DFT results

## C2H7O8PSr (P21/c)
r2SCAN+rVV10 results
bulk modulus B0: 44 GPa

## WMn2Pd9 (P4/mmm)
DFT (r2SCAN) results
zz component of the W electric-field-gradient tensor in its principal axis system: -0.43 ×10²¹ V/m²
ηQ(W): 0.00
zz component of the Mn electric-field-gradient tensor in its principal axis system: 0.53 ×10²¹ V/m²
ηQ(Mn): 0.00
absolute value of the nuclear quadrupole coupling constant of manganese: 4.21 MHz
position of the highest-frequency peak in the manganese NQR spectrum: 1.26 MHz

## Dy3Co6Sn5 (Immm), 119Sn Mössbauer parameters
DFT (r2SCAN) results
mean isomer shift δ with respect to CaSnO3 or SnO2: 1.70 mm/s

## C18H15AlCl3P (P-1)
r2SCAN+rVV10 results
centre of gravity of the occupied Cl 3p states with respect to the top of the valence band: -1.89 eV